DFT results

* MgTi$_{4}$N$_{5}$ (space group No. 71): r²SCAN compression modulus 268 GPa
* PrIrBr (space group No. 164): r2SCAN+rVV10 compression modulus 44 GPa